DFT results

LAK on r²SCAN geometries gives a Ga atom (bonded to 6 O at 1.89 to 2.12 Å) in a-InGaZnO (In:Ga:Zn = 1:1:2) (sample 6, generated by quenching, no defect introduced) (remark: such values missed their lab check; a learned potential made the glass) a gallium-71 quadrupolar coupling C_Q of 11.6 MHz.
HSE06 on r²SCAN geometries predicts that a Ga atom (bonded to 4 O at 1.83 to 1.89 Å) (the 3rd highest in coupling of 3 such) in amorphous oxide of In and Ga in the atomic ratio 1:5 (sample 1, generated by quenching, no defect introduced) (remark: such values missed their lab check; a learned potential made the glass) has a gallium-71 quadrupolar coupling C_Q of -13.1 MHz.
ωB97M-V//ωB97X-D3(BJ) predicts that gaseous AlMe2(NEtMe) (name: (ethylmethylamido)dimethylaluminium) (remark: not checked against measurements) has an adiabatic IP of 7.59 eV.
optB88-vdW//rev-vdW-DF2 gives hydrogen loss from adsorbed MoO(OH) (MoO(OH)* → MoO₂* + H*) on the Mo/Si-terminated (110) slab of tetragonal MoSi₂ (remark: the same calculation in rev-vdW-DF2 missed its lab check) a forward barrier Ea,fwd, referenced to the adsorbed reactant of 0.93 eV.